DFT results

Compound, Symmetry, Functional, C33 [GPa], C44 [GPa], Poisson's ratio νH in the Hill approximation, "Theoretical Vickers hardness (Hv, empirical model) [GPa]", Longitudinal wave velocity of the polycrystalline aggregate [km/s], Isotropic aggregate VS [km/s]
GaB2PAs2, P3m1, DFT-PBEsol, 262.9, 59.06, 0.252, 9.743, 6.341, 3.653